DFT results

Task: estimate the DFT-r2SCAN result for N4 Ta3 Zr1 (P-6m2).
Answer: phonon contribution to the basal-plane electrical resistivity at 300 K 20.86 uOhm cm, phonon contribution to the c-axis resistivity at 300 K 121.2 uOhm cm, λep 0.333 and electronic mean free path ℓ at 300 K 12.71 nm

Task: estimate the DFT-r2SCAN result for B4 Ta1 Zr1 (P6/mmm) (superlattice with 1/1 periodicity).
Answer: phonon contribution to the basal-plane electrical resistivity at 300 K 5.952 uOhm cm, phonon contribution to the c-axis resistivity at 300 K 7.348 uOhm cm, λep 0.391 and electronic mean free path ℓ at 300 K 14.99 nm

Task: estimate the DFT-r2SCAN result for PtAuIn2 (P-3m1).
Answer: phonon contribution to the basal-plane electrical resistivity at 300 K 6.250 uOhm cm, phonon contribution to the c-axis resistivity at 300 K 15.93 uOhm cm, λep 0.394 and electronic mean free path ℓ at 300 K 14.67 nm

Q: What does DFT-r2SCAN give for C1 Hf1 Sb1 Ta1 (P6_3mc) (constrained to the HfZrCSb lattice)?
A: The phonon contribution to the basal-plane electrical resistivity at 300 K is 30.95 uOhm cm, the phonon contribution to the c-axis resistivity at 300 K is 37.83 uOhm cm, the λep is 0.486 and the electronic mean free path ℓ at 300 K is 6.157 nm.